Calculated properties

η-Zn2Mg | r²SCAN | r2SCAN electron-phonon resistivity at 300 K in the lowest-resistivity direction, including any SOC correction: 11.73 μΩ·cm
Bi2SnNa3 in #123 | r²SCAN+rVV10 | elastic shear modulus: 17 GPa | Young's modulus E: 44 GPa
CaFeTi2O6 in P42/nmc | r²SCAN+U (remark: the magnetic order is undecided) | net magnetization: 0.4 μB/atom
ScBiTe3 in #62, temperature: 300 | derived from AMSET without the carriers' screening of phonons (r²SCAN's bands fitted to HSE06's, with spin-orbit coupling), and from the phonons' Boltzmann equation (r²SCAN+rVV10) | maximum p-type thermoelectric figure of merit at 600 K (κ_L scaled from 300 K): 0.58
kotulskite (PdTe) in P63/mmc | anisotropic Eliashberg theory in PBEsol | T_c (aniso. Eliashberg): 3.2 K; vs experiment: superconducting temperature = 3.85 K (B8_1)
ilmenite SnMgO3 | HSE06 | computed minimum direct band gap: 4.73 eV | computed fundamental gap including spin–orbit effects: 4.51 eV; vs experiment: SnMgO3 (phase not stated): optical gap = 3.38 eV (film, direct allowed, spray-deposited from 1:1 Mg:Sn solution, annealed at 500 C, Tauc plot)
PdCa9 in #162, element: Pd | r²SCAN, initial state alone | average Pd 3d5/2 binding energy in the initial-state approximation: 335.82 eV | range of initial-state Pd 3d5/2 binding energies across sites: 0.00 eV
OsSe2 in #205, temperature: 300 | Boltzmann equation in PET-MAD, on a structure that the potential relaxed and DFT didn't | relative coherence contribution to the lattice thermal conductivity at 300 K (BTE, machine-learned potential): 1.00 % | proportion of heat-carrying phonon scattering due to 4-phonon interactions at 300 K (Peierls-Boltzmann equation, machine-learning force field): 2.0 % | mean free path above which phonons carry half of the heat at 300 K (Boltzmann transport, machine-learned potential): 79.7 nm | lattice thermal conductivity κ_a at 300 K (Boltzmann transport, ML potential): 20.72 W/(m·K) | lattice contribution to the thermal conductivity along b at 300 K (Boltzmann transport, ML interatomic potential): 20.72 W/(m·K) | c-axis lattice thermal conductivity at 300 K from the Boltzmann transport equation with a machine-learned potential: 20.72 W/(m·K)